DFT results

Al₂BiP (I4̄2d)
functional: DFT-HSE06
BTE-calculated κ_latt in the direction of easiest heat flow at 300 K (DFT-HSE06): 24.18 W/m-K

BaTe2O6 (Cmcm), temperature: 300
functional: DFT-HSE06
BTE-calculated κ_latt in the direction of easiest heat flow at 300 K (DFT-HSE06): 2.16 W/m-K
directionally averaged lattice thermal conductivity κL of the isotopically pure crystal at 300 K from the HSE06 phonon BTE: 1.49 W/m-K
Γ_4ph/Γ_total of heat-carrying modes (300 K, BTE, HSE06): 18.0 %
cutoff MFP giving half of the total lattice thermal conductivity at 300 K by the BTE with the HSE06 hybrid functional: 1.6 nm
a-axis lattice thermal conductivity at 300 K (BTE, HSE06): 2.16 W/m-K
κ_lat along the b axis at 300 K from the phonon Boltzmann equation in HSE06: 0.41 W/m-K

Ba4Ag2O7 (P21/c), temperature: 300
functional: DFT-HSE06
BTE-calculated κ_latt in the direction of easiest heat flow at 300 K (DFT-HSE06): 1.77 W/m-K
directionally averaged lattice thermal conductivity κL of the isotopically pure crystal at 300 K from the HSE06 phonon BTE: 1.49 W/m-K
Γ_4ph/Γ_total of heat-carrying modes (300 K, BTE, HSE06): 15.3 %
cutoff MFP giving half of the total lattice thermal conductivity at 300 K by the BTE with the HSE06 hybrid functional: 15.9 nm
a-axis lattice thermal conductivity at 300 K (BTE, HSE06): 1.71 W/m-K
κ_lat along the b axis at 300 K from the phonon Boltzmann equation in HSE06: 1.35 W/m-K

LaSnF₇ (P2₁/c)
functional: DFT-HSE06
BTE-calculated κ_latt in the direction of easiest heat flow at 300 K (DFT-HSE06): 1.88 W/m-K

Y2(CN2)3 (R-3c)
functional: DFT-HSE06
BTE-calculated κ_latt in the direction of easiest heat flow at 300 K (DFT-HSE06): 4.74 W/m-K

double perovskite Ba₂MgWO₆ (Fm3̄m), temperature: 300
functional: DFT-HSE06
BTE-calculated κ_latt in the direction of easiest heat flow at 300 K (DFT-HSE06): 6.59 W/m-K
directionally averaged lattice thermal conductivity κL of the isotopically pure crystal at 300 K from the HSE06 phonon BTE: 6.64 W/m-K
Γ_4ph/Γ_total of heat-carrying modes (300 K, BTE, HSE06): 7.0 %
cutoff MFP giving half of the total lattice thermal conductivity at 300 K by the BTE with the HSE06 hybrid functional: 29.9 nm
a-axis lattice thermal conductivity at 300 K (BTE, HSE06): 6.59 W/m-K
κ_lat along the b axis at 300 K from the phonon Boltzmann equation in HSE06: 6.59 W/m-K

MgHfN₂ (I4₁/amd), temperature: 300
functional: DFT-HSE06
BTE-calculated κ_latt in the direction of easiest heat flow at 300 K (DFT-HSE06): 16.06 W/m-K
directionally averaged lattice thermal conductivity κL of the isotopically pure crystal at 300 K from the HSE06 phonon BTE: 15.60 W/m-K
Γ_4ph/Γ_total of heat-carrying modes (300 K, BTE, HSE06): 10.5 %
cutoff MFP giving half of the total lattice thermal conductivity at 300 K by the BTE with the HSE06 hybrid functional: 238.1 nm
a-axis lattice thermal conductivity at 300 K (BTE, HSE06): 16.06 W/m-K
κ_lat along the b axis at 300 K from the phonon Boltzmann equation in HSE06: 16.06 W/m-K

CdGa₄As₄S (R3m)
functional: DFT-HSE06
BTE-calculated κ_latt in the direction of easiest heat flow at 300 K (DFT-HSE06): 20.33 W/m-K

SrAlO(BO₃) (Cccm)
functional: DFT-HSE06
BTE-calculated κ_latt in the direction of easiest heat flow at 300 K (DFT-HSE06): 3.03 W/m-K

Cd₂P₃Cl (C2/c)
functional: DFT-HSE06
BTE-calculated κ_latt in the direction of easiest heat flow at 300 K (DFT-HSE06): 3.09 W/m-K

ordered Hg₀.₅Cd₀.₅Te (P4̄m2), temperature: 300
functional: DFT-HSE06
BTE-calculated κ_latt in the direction of easiest heat flow at 300 K (DFT-HSE06): 1.73 W/m-K
directionally averaged lattice thermal conductivity κL of the isotopically pure crystal at 300 K from the HSE06 phonon BTE: 1.65 W/m-K
Γ_4ph/Γ_total of heat-carrying modes (300 K, BTE, HSE06): 32.0 %
cutoff MFP giving half of the total lattice thermal conductivity at 300 K by the BTE with the HSE06 hybrid functional: 51.3 nm
a-axis lattice thermal conductivity at 300 K (BTE, HSE06): 1.73 W/m-K
κ_lat along the b axis at 300 K from the phonon Boltzmann equation in HSE06: 1.73 W/m-K

YCu2ScTe4 (P2/m)
functional: DFT-HSE06
BTE-calculated κ_latt in the direction of easiest heat flow at 300 K (DFT-HSE06): 2.23 W/m-K

TlYTe₄ (P4/nbm)
functional: DFT-HSE06
BTE-calculated κ_latt in the direction of easiest heat flow at 300 K (DFT-HSE06): 0.75 W/m-K

Sb2OSe2 (C2/m), temperature: 300
functional: HSE06+D3
BTE-calculated κ_latt in the direction of easiest heat flow at 300 K (DFT-HSE06): 4.64 W/m-K
directionally averaged lattice thermal conductivity κL of the isotopically pure crystal at 300 K from the HSE06 phonon BTE: 2.31 W/m-K
Γ_4ph/Γ_total of heat-carrying modes (300 K, BTE, HSE06): 12.4 %
cutoff MFP giving half of the total lattice thermal conductivity at 300 K by the BTE with the HSE06 hybrid functional: 13.7 nm
a-axis lattice thermal conductivity at 300 K (BTE, HSE06): 1.09 W/m-K
κ_lat along the b axis at 300 K from the phonon Boltzmann equation in HSE06: 4.64 W/m-K

Ca₄CdSe₅ (R3m)
functional: DFT-HSE06
BTE-calculated κ_latt in the direction of easiest heat flow at 300 K (DFT-HSE06): 4.23 W/m-K

UTiNb2O10 (Fddd)
functional: DFT-HSE06
BTE-calculated κ_latt in the direction of easiest heat flow at 300 K (DFT-HSE06): 3.96 W/m-K

sulvanite-type Cu₃TaSe₄ (P4̄3m), temperature: 300
functional: DFT-HSE06
BTE-calculated κ_latt in the direction of easiest heat flow at 300 K (DFT-HSE06): 5.28 W/m-K
directionally averaged lattice thermal conductivity κL of the isotopically pure crystal at 300 K from the HSE06 phonon BTE: 5.33 W/m-K
Γ_4ph/Γ_total of heat-carrying modes (300 K, BTE, HSE06): 12.4 %
cutoff MFP giving half of the total lattice thermal conductivity at 300 K by the BTE with the HSE06 hybrid functional: 124.2 nm
a-axis lattice thermal conductivity at 300 K (BTE, HSE06): 5.28 W/m-K
κ_lat along the b axis at 300 K from the phonon Boltzmann equation in HSE06: 5.28 W/m-K

alpha-PbO2-type GeO₂
functional: DFT-HSE06
BTE-calculated κ_latt in the direction of easiest heat flow at 300 K (DFT-HSE06): 30.63 W/m-K
HSE06 gain in phonon thermal conductivity at 300 K on removing isotope scattering: 3.77 %

K2HgSnSe4 (I-42m)
functional: DFT-HSE06
BTE-calculated κ_latt in the direction of easiest heat flow at 300 K (DFT-HSE06): 1.25 W/m-K
HSE06 gain in phonon thermal conductivity at 300 K on removing isotope scattering: 1.1 %

CuZn₂GaTe₄ (I4̄2m)
functional: DFT-HSE06
BTE-calculated κ_latt in the direction of easiest heat flow at 300 K (DFT-HSE06): 10.98 W/m-K

Be₂Si₂As₃P (C2)
functional: DFT-HSE06
BTE-calculated κ_latt in the direction of easiest heat flow at 300 K (DFT-HSE06): 102.13 W/m-K

ordered Ga₀.₅Al₀.₅N (P3m1), temperature: 300
functional: DFT-HSE06
BTE-calculated κ_latt in the direction of easiest heat flow at 300 K (DFT-HSE06): 215.16 W/m-K
directionally averaged lattice thermal conductivity κL of the isotopically pure crystal at 300 K from the HSE06 phonon BTE: 203.19 W/m-K
Γ_4ph/Γ_total of heat-carrying modes (300 K, BTE, HSE06): 3.0 %
cutoff MFP giving half of the total lattice thermal conductivity at 300 K by the BTE with the HSE06 hybrid functional: 536.5 nm
a-axis lattice thermal conductivity at 300 K (BTE, HSE06): 215.16 W/m-K
κ_lat along the b axis at 300 K from the phonon Boltzmann equation in HSE06: 215.16 W/m-K

spinel CdIn₂O₄ (Fd3̄m)
functional: DFT-HSE06
BTE-calculated κ_latt in the direction of easiest heat flow at 300 K (DFT-HSE06): 17.23 W/m-K

chalcopyrite CuBS₂
functional: DFT-HSE06
BTE-calculated κ_latt in the direction of easiest heat flow at 300 K (DFT-HSE06): 12.04 W/m-K

MnCrF5 (C2/c), temperature: 300
functional: DFT-HSE06
remark: without scattering by spins
BTE-calculated κ_latt in the direction of easiest heat flow at 300 K (DFT-HSE06): 3.16 W/m-K
directionally averaged lattice thermal conductivity κL of the isotopically pure crystal at 300 K from the HSE06 phonon BTE: 2.24 W/m-K
a-axis lattice thermal conductivity at 300 K (BTE, HSE06): 3.03 W/m-K
κ_lat along the b axis at 300 K from the phonon Boltzmann equation in HSE06: 1.42 W/m-K
phonon thermal conductivity along c at 300 K from Boltzmann transport calculations with the HSE06 hybrid functional: 2.13 W/m-K

RbAlF₄ (Pmmn), temperature: 300
functional: DFT-HSE06
BTE-calculated κ_latt in the direction of easiest heat flow at 300 K (DFT-HSE06): 3.80 W/m-K
directionally averaged lattice thermal conductivity κL of the isotopically pure crystal at 300 K from the HSE06 phonon BTE: 2.79 W/m-K
Γ_4ph/Γ_total of heat-carrying modes (300 K, BTE, HSE06): 19.5 %
cutoff MFP giving half of the total lattice thermal conductivity at 300 K by the BTE with the HSE06 hybrid functional: 2.1 nm
a-axis lattice thermal conductivity at 300 K (BTE, HSE06): 3.74 W/m-K
κ_lat along the b axis at 300 K from the phonon Boltzmann equation in HSE06: 3.80 W/m-K

TmCu₃S₃ (R3̄)
functional: DFT-HSE06
BTE-calculated κ_latt in the direction of easiest heat flow at 300 K (DFT-HSE06): 1.36 W/m-K

Bi₃Te₂Se (P3̄m1), temperature: 300
functional: HSE06+D3
remark: without scattering by electrons; metallic, and in good metals electrons carry most of the heat; the lattice part leaves out scattering by electrons, so may be too high
BTE-calculated κ_latt in the direction of easiest heat flow at 300 K (DFT-HSE06): 2.27 W/m-K
directionally averaged lattice thermal conductivity κL of the isotopically pure crystal at 300 K from the HSE06 phonon BTE: 1.85 W/m-K
a-axis lattice thermal conductivity at 300 K (BTE, HSE06): 2.27 W/m-K
κ_lat along the b axis at 300 K from the phonon Boltzmann equation in HSE06: 2.27 W/m-K
phonon thermal conductivity along c at 300 K from Boltzmann transport calculations with the HSE06 hybrid functional: 0.98 W/m-K

Gd2S3-type Y₂O₃
functional: DFT-HSE06
BTE-calculated κ_latt in the direction of easiest heat flow at 300 K (DFT-HSE06): 4.28 W/m-K

Al4C3 (P63mc)
functional: DFT-HSE06
BTE-calculated κ_latt in the direction of easiest heat flow at 300 K (DFT-HSE06): 23.26 W/m-K

α-NaCoO₂
functional: DFT-HSE06
BTE-calculated κ_latt in the direction of easiest heat flow at 300 K (DFT-HSE06): 51.79 W/m-K

GaAl₂N₃ (Cm), temperature: 300
functional: DFT-HSE06
BTE-calculated κ_latt in the direction of easiest heat flow at 300 K (DFT-HSE06): 155.13 W/m-K
directionally averaged lattice thermal conductivity κL of the isotopically pure crystal at 300 K from the HSE06 phonon BTE: 134.64 W/m-K
Γ_4ph/Γ_total of heat-carrying modes (300 K, BTE, HSE06): 1.9 %
cutoff MFP giving half of the total lattice thermal conductivity at 300 K by the BTE with the HSE06 hybrid functional: 616.3 nm
a-axis lattice thermal conductivity at 300 K (BTE, HSE06): 110.46 W/m-K
κ_lat along the b axis at 300 K from the phonon Boltzmann equation in HSE06: 155.13 W/m-K